| crystal | case | functional | remark | result |
|---|---|---|---|---|
| In-Ga-Zn oxide (amorphous, 3:1:1 metal atomic ratio) | O atom (bonded to 2 In, 1 Ga and 1 Zn; 3.94 Å from the defect) at an O vacancy with one H 2.2 Å away (charge -1; as H on metal; the missing O was bonded to 4 In; the metals nearest to the vacant site are In at 1.8 Å, In at 2.0 Å, In at 2.4 Å, In at 2.6 Å and In at 3.7 Å) | LAK on r2SCAN geometries | such values missed their lab check; a learned potential made the glass; it may ionize in a larger cell; metals trap two of the electrons, and in HSE06 such forms are almost never as stable as charge +1 | electric quadrupole coupling constant C_Q of the O-17 nucleus -2.47 MHz |
| uncovered (10-10) face of ZnO in the wurtzite structure | reaction SiH(NMe2)3 → SiH(NMe2)2* + NMe2* (dissociative adsorption), 1.34 nm² slab cell | r2SCAN+rVV10 | crowded by its periodic images; the saddle may be that of another motion | difference in zero-point energy between the transition state and the adsorbed state -0.03 eV; zero-point correction to ETS, with the separated reactants as the zero of energy -0.05 eV |
| Cl/β-Si3N4(0001) (reconstructed, no other adsorbates, Cl coverage 4.0 nm⁻²) | reaction HCl(g) → Cl(surface) + 1/2 H2(g), lateral cell area of 1.50 nm² | HSE06//r2SCAN+rVV10 | not checked against measurements; a rebuilt layer, which a real surface needn't reach; its edge-sharing tetrahedra may be unusually reactive | ΔEr averaged over coverage from 0 to this value -1.27 eV |
| gaseous CF2=C=CF2 | name: tetrafluoroallene | binary-encounter-Bethe (BEB) theory on G0W0 levels//ωB97X-D3(BJ) | not checked against measurements | total ionization cross section at an incident electron energy of 12 eV 0.119 Å²; total ionization cross section at an incident electron energy of 15 eV 0.577 Å²; total ionization cross section at an incident electron energy of 20 eV 1.69 Å²; total ionization cross section at an incident electron energy of 30 eV 4.48 Å²; total ionization cross section at an incident electron energy of 50 eV 7.62 Å²; total ionization cross section at an incident electron energy of 70 eV 8.92 Å² |